At the r2SCAN level, Ba2ZnP2 (Ibam) shows an energy change ΔE_rxn on separating out solid Zn of 0.59 eV per Zn atom and a mass fraction released as Zn in the first step of 16.3 %.